orthorhombic Al2Ru (#70), neutral aluminum-on-ruthenium antisite defect, Ru-rich case, periodic cell with 24 atoms by GGA-PBE (remark: doubtful: it includes the strain energy of another functional's geometry) => defect formation enthalpy ΔHf 4.99 eV
monoclinic C2Ge3Si5 (#8), neutral germanium vacancy (site 2 of 3), 30-atom cell, chemical potentials of the pure elements by optB88-vdW (remark: doubtful: it includes the strain energy of another functional's geometry) => defect formation enthalpy ΔHf 1.23 eV
trigonal SeTe7W4 (#156), neutral selenium-on-tellurium antisite defect (site 6 of 7), 36-atom cell, chemical potentials of the pure elements by r2SCAN+rVV10 (remark: doubtful: it includes the strain energy of another functional's geometry) => defect formation enthalpy ΔHf -0.62 eV
TiMn2B6 (R-3m), neutral B vacancy, 36-atom cell, from the pure elements by GGA-PBE => defect formation enthalpy ΔHf 0.89 eV
O3-type CrNaS2, neutral chromium vacancy, 28-atom cell, chemical potentials of the pure elements by r2SCAN+rVV10 (remark: doubtful: it includes the strain energy of another functional's geometry) => defect formation enthalpy ΔHf 5.51 eV
Al2B3N5 (R3m), neutral Al vacancy (site 2 of 2), 40-atom cell, from the pure elements by GGA-PBEsol => defect formation enthalpy ΔHf 7.40 eV
LiPtAl2 (Fm-3m), neutral Al-on-Li antisite, 32-atom cell, from the pure elements by r²SCAN (remark: doubtful) => defect formation enthalpy ΔHf 1.90 eV
Heusler GaLiPd2, neutral gallium vacancy, 32-atom cell, chemical potentials of the pure elements by GGA-PBE (remark: doubtful: it includes the strain energy of another functional's geometry) => defect formation enthalpy ΔHf 1.82 eV
trigonal Al6N5P (#156), neutral interstitial lithium atom, 36-atom cell, chemical potentials of the pure elements by GGA-PBE (remark: doubtful: it includes the strain energy of another functional's geometry) => defect formation enthalpy ΔHf 1.53 eV
moncheite (PtTe2), neutral interstitial oxygen atom, Pt-rich case, periodic cell with 27 atoms by PBE+D3(BJ) => defect formation enthalpy ΔHf -0.02 eV
Ga4Se3S (P3m1), neutral Se vacancy (site 1 of 3), 32-atom cell, from the pure elements by r2SCAN+D3(BJ) => defect formation enthalpy ΔHf 3.18 eV
C14 Mg2Y (P63/mmc), neutral Y-on-Mg antisite (site 1 of 2), 36-atom cell, Y-rich by r2SCAN+rVV10 (remark: doubtful: it includes the strain energy of another functional's geometry) => defect formation enthalpy ΔHf 0.29 eV
orthorhombic AsAu4Bi2PSr4 (#44), neutral phosphorus-on-gold antisite defect (next to 2 As and 1 P), 24-atom cell, chemical potentials of the pure elements by SevenNet-0 (machine-learned potential) => defect formation enthalpy ΔHf 0.71 eV
HfCr2 (P63/mmc), neutral Hf vacancy, 36-atom cell, Hf-rich by MACE-MPA-0 (machine-learned potential) => defect formation enthalpy ΔHf 3.85 eV
orthorhombic As3GaIn3P (#25), neutral gallium-on-indium antisite defect (next to 3 As and 1 P), 32-atom cell, chemical potentials of the pure elements by GGA-PBEsol => defect formation enthalpy ΔHf -0.21 eV
rhombohedral IrRu (#166), neutral iridium vacancy, Ru-rich case, periodic cell with 32 atoms by GGA-PBE => defect formation enthalpy ΔHf 2.60 eV
hexagonal B2Mo (#194), neutral boron vacancy (site 3 of 3), B-rich case, periodic cell with 48 atoms by rev-vdW-DF2 (remark: doubtful: it includes the strain energy of another functional's geometry) => defect formation enthalpy ΔHf 0.63 eV
TiSnSe4 (P3m1), neutral Se vacancy (site 3 of 4), 24-atom cell, from the pure elements by DFT-LDA (remark: doubtful: it includes the strain energy of another functional's geometry) => defect formation enthalpy ΔHf 1.29 eV
tetragonal NbO6Sr2Ti (#123), neutral oxygen vacancy (next to 2 Ti), 30-atom cell, chemical potentials of the pure elements by GGA-PBEsol => defect formation enthalpy ΔHf 6.09 eV
hexagonal SSeZr (#186), neutral interstitial selenium, 24-atom cell, chemical potentials of the pure elements by PET-OMat-S (machine-learned potential) (remark: doubtful: it includes the strain energy of another functional's geometry) => defect formation enthalpy ΔHf 1.02 eV
trigonal Hf2SSe2Te (#156), neutral tellurium-on-sulfur antisite defect, 24-atom supercell, +1.2% in-plane biaxial strain, (0001)-oriented in the ordered crystal's frame, pure-element reservoirs by PBE+D3(BJ) => defect formation enthalpy ΔHf 1.37 eV
hexagonal NY (#194), neutral nitrogen vacancy, N-rich case, periodic cell with 48 atoms by DFT-LDA (remark: doubtful: it includes the strain energy of another functional's geometry) => defect formation enthalpy ΔHf 4.13 eV
monoclinic AlB4NSb4 (#8), neutral antimony vacancy (site 4 of 4), 30-atom cell, chemical potentials of the pure elements by DFT-LDA (remark: doubtful: it includes the strain energy of another functional's geometry) => defect formation enthalpy ΔHf 4.96 eV
tetragonal CdPbTi2 (#139), neutral lead vacancy, 32-atom cell, chemical potentials of the pure elements by r²SCAN (remark: doubtful: it includes the strain energy of another functional's geometry) => defect formation enthalpy ΔHf 1.99 eV